DFT results

Calculations on Ti₁₃Si₃ (Pmm2, no. 25) with DFT (r2SCAN) yield a unit cell dimension a of 4.530 angstrom, a cell length b of 5.803 angstrom and a lattice parameter c of 9.681 angstrom.
Calculations on the (001) surface of ScPd₄Au₅ (P1̄, no. 2) (film 6.1 angstroms in thickness) with DFT (r2SCAN) yield a density of electronic states g(E) within roughly 0.2 eV on either side of the Fermi level of 0.302 states/eV per atom.
Calculations on the (100) surface of NaMg2AlSe4 (I-42m) (15.7 Å film) with BLYP+D3 yield a valence band maximum below the vacuum level of 5.1 eV.
With hybrid DFT (HSE06), we obtain for Y₃ScAl₄ (P4/mmm, no. 123) a density of electronic states g(E) within roughly 0.2 eV on either side of the Fermi level of 0.271 states/eV per atom.
Calculations on the (110) surface of zinc-blende BePo (film 10.3 angstroms in thickness) with TASK yield a valence band maximum below the vacuum level of 5.0 eV.
With DFT (r2SCAN), we obtain for Ba₂Au₃Si (Pmm2, no. 25) a unit cell dimension a of 4.550 angstrom, a cell length b of 4.591 angstrom and a lattice parameter c of 8.005 angstrom.
Calculations on Si5C3 (P3m1) with non-SCC DFTB (tight binding) yield an average volume per atom of 15 Å³ per atom.
Calculations on the (110) surface of V2Pt (I4/mmm) (9.3 Å film) with hybrid DFT (HSE06) (remark: doubtful: it includes the strain energy of another functional's geometry) yield an E_surf of 2.8 J/m2.
With DFT (r2SCAN), we obtain for the neutral Te_S defect (site 2 of 3) in Pb₂Cd₂S₃Te (Pm, no. 6) (cell size N_atoms = 32) a mean radial displacement of the defect's first coordination shell (positive outward) of 0.224 angstrom and a maximum host-atom displacement of 0.254 angstrom.
Calculations on the (100) surface of rutile VO2 (P42/mnm) (11.3 Å film) with DFT (PBEsol) yield a net spin moment of 0.3 μB/atom.
Calculations on the (001) surface of Ag2PO4 (Fddd) (14.8 Å film) with DFT (PBEsol) yield an E_surf of 0.8 J/m2.
With DFT (PBEsol), we obtain for a (10-10) film of Hf6Sb2As (about 13 Å thick (on the ordered crystal's own axes), with Ti for the outermost Hf) an average nearest-neighbor distance of 2.752 angstrom, an out-of-plane distance between the outermost atoms of 10.85 angstrom and a distance from a substituted site to the nearest host atom in the film of 2.606 angstrom.
With hybrid DFT (HSE06), we obtain for a neutral La-on-Ga antisite (5-fold site) in LaRhGa3 (I4mm) (25-atom cell, from the pure elements) (remark: doubtful: it includes the strain energy of another functional's geometry) a defect formation energy of 1.3 eV.
With r2SCAN+D3(BJ), we obtain for TaPt2Se2S3Te (Cm) a density of electronic states g(E) within roughly 0.4 eV on either side of the Fermi level of 0.253 states/eV per atom and an enthalpy of mixing ΔH_mix from the Cm end members TaPt₂Se₅Te and TaPt₂S₅Te of -29.70 meV per atom.
Calculations on the Br_S defect (site 2 of 2) in MgCu₂SiS₃Se (Cm, no. 8) (substitution level 1/12) with B3LYP yield a computed maximum bandgap in the neighbourhood of the Fermi energy of 1.411 eV, a computed energy gap between occupied and unoccupied states of 1.411 eV, a net spin magnetisation per cell of 1 μB and a largest single-site spin moment (m_max) of 0.267 μB.
With WC, we obtain for ZnInPSe (R3m, no. 160) a computed bandgap of 0.8 eV.